Computed values

Within r²SCAN, K2Au in Fm-3m is found to have a volume of 41.6 Å³ per atom.
Within the bands' velocities (r2SCAN, with PBEsol's spin-orbit correction), H4HfMg in #166 (spin-orbit: if heavy) is found to have a plasma energy in r2SCAN, with any correction for spin-orbit coupling of 4.43 eV.